perovskite GaNdO$_{3}$ by the free ion's multiplets → μ$_{eff}$ (free f ion, 300 K) 3.7 Bohr magnetons
Ca3Ru2O7 (space group Cmc21), (100) surface by DFT (r2SCAN) (remark: on (100), O next to Ca, H to O) → r2SCAN dissociative adsorption energy of H$_{2}$O (adjacent fragments) -1.30 eV
(10$\bar{1}$1) Zr$_{2}$Y surface (space group P6/mmm) by DFT (r2SCAN) (remark: on (10−11), C next to Zr, H to Y and Zr) → r²SCAN barrier height E$_{b}$ for dissociative chemisorption of gaseous CH$_{4}$ 0.31 eV, activation barrier E$_{a}$ for CH$_{4}$(ads) dissociation calculated with the r2SCAN functional 0.52 eV, transition-state (TS) energy for CH$_{4}$ splitting at the r2SCAN level 0.31 eV
La3GeTe2 (space group C2/m) by r2SCAN+rVV10 → B$_{0}$ 59 GPa
ScBS$_{3}$ (space group Pnma) by DFT (r2SCAN) → E$_{f}$ -1.22 eV atom⁻¹
Ag$_{2}$SiAs$_{2}$ (space group I$\bar{4}$2d) by r2SCAN+rVV10 → B$_{0}$ 82 GPa
HfCoLa$_{2}$O$_{6}$ (space group C2/m) by r2SCAN+U → B$_{0}$ 153 GPa
GaNi$_{2}$Si$_{3}$ (space group C222$_{1}$) by DFT (r2SCAN) → E$_{f}$ -0.32 eV atom⁻¹
(10$\bar{1}$) PdRbCsGe$_{2}$ surface (space group P$\bar{1}$) by r2SCAN+rVV10 → WF 2.19 eV
CuIrO2 (space group P63/mmc) by r2SCAN+U → shear modulus G 41 GPa, modulus of elasticity in tension 115 GPa
Fe2VAl (space group Fm-3m), neutral Fe vacancy by DFT (r2SCAN) → change in total supercell magnetisation on introducing a vacancy 0.00 Bohr magnetons
Y$_{2}$NF$_{3}$ (space group I$\bar{4}$2d) by r2SCAN+rVV10 → calculated density 5.09 g/cm^3, energy above the convex hull of competing phases 66 meV per atom, atomisation energy per atom 6.33 eV atom⁻¹
Ta2WAu (space group P4/mmm), (001) surface by DFT (r2SCAN) (remark: on the Ta side of (001), with the saddle 0.56 eV below the gas) → r²SCAN barrier height E$_{b}$ for dissociative chemisorption of gaseous H$_{2}$O 0.00 eV
NbTcOsAl (space group F-43m), (110) surface by DFT (r2SCAN) → WF 4.66 eV
(0001) Sn$_{4}$InTe$_{2}$ surface (space group R3m) by DFT (r2SCAN) (remark: may be polar) → E$_{surf}$ 0.06 J/m2
spinel Sn$_{2}$GeN$_{4}$ by the study of doping limits (r2SCAN+rVV10, against HSE06's band edges) → lowest Fermi level attainable by p-type doping, referenced to the VBM 0.42 eV, E$_{C}$ − E$_{F}$ at the n-type doping limit -1.11 eV
Na$_{2}$KSbSe$_{3}$ (space group P2$_{1}$3) by r2SCAN+rVV10 → V/N 27.7 Å^3/atom
(10$\bar{1}$4) TaCaN$_{2}$ surface (space group R$\bar{3}$m) by RPBE → RPBE E$_{ad}$(NH$_{3}$) -0.41 eV
Ga$_{14}$ZnGeN$_{16}$ (space group Pmm2) by r2SCANh → magnetization M 0.00 μB per atom
SbTe$_{5}$ (space group C222$_{1}$) by r2SCAN+D4 → surface energy weighted by Wulff facet area fractions 0.28 J/m2, equilibrium morphology flatness 1.06, crystal elongation from the Wulff construction 1.04, formation energy ΔE$_{f}$ for a 5 nm crystallite 0.068 eV atom⁻¹
Al$_{3}$AsP$_{2}$ (space group Cmc2$_{1}$) by DFT (r2SCAN) → shear modulus G 48 GPa, modulus of elasticity in tension 121 GPa
Pt3GaSi5 (space group Imm2), pair: Ga Si by PET-MAD, in a cluster expansion on structures that the potential relaxed and DFT didn't → fraction of antisite defects at 1000 K (ML potential cluster expansion) 83.3 %, ordering energy ΔE$_{ord}$ (CE trained on ML potential energies) 2 meV per atom
Ta6Au3N2 (space group P-31m) by DFT (r2SCAN) → B$_{0}$ 215 GPa
Sc3As2S (space group Immm) by r2SCAN+rVV10 (remark: 100% if the elements aren't told apart) → fractional area of the dominant set of symmetry-equivalent faces on the Wulff polyhedron 67 %
ordered Mg$_{0.5}$Cd$_{0.5}$Zr$_{6}$C$_{3}$Te$_{2}$ (space group P$\bar{6}$) by DFT (r2SCAN) → V/N 18.3 Å^3/atom
Ga7AlP8 (space group F-43m), (311) surface by DFT (r2SCAN) → E$_{surf}$ 1.16 J/m2
Ti$_{7}$Si$_{3}$N$_{9}$ (space group P3m1) by DFT (r2SCAN) → magnetization M 0.00 μB per atom
LaAlN2 (space group P4/nmm), (110) surface by r2SCAN+rVV10 (remark: may be polar) → E$_{surf}$ 2.56 J/m2
LaGaSi (space group I41md) by r2SCAN+rVV10 → B$_{0}$ 82 GPa
ordered Ga$_{0.5}$Al$_{0.5}$As (space group P6$_{3}$mc) by hybrid DFT (HSE06) → valence band complexity factor N$_{v}$*K* from HSE06 0.8, hole mass m$_{h}$ along the lowest-mass direction with the HSE06 hybrid functional 0.44 m_0, largest principal hole effective mass (HSE06) 0.87 m_0, minimum vertical separation between the two highest valence bands near the VBM (HSE06) 0.05 eV, assured hole Fermi surface complexity factor (HSE06) 0.8, assured DOS mass m$_{d}$* for holes from HSE06 0.46 m_0
ZnSb$_{2}$F$_{8}$ (space group C2/m) by hybrid DFT (HSE06) → calculated smallest valence-to-conduction band separation at the same k-point 5.87 eV, calculated band gap with SOC 5.63 eV
Pt3GaGe5 (space group P3m1) by DFT (r2SCAN) → B$_{0}$ 130 GPa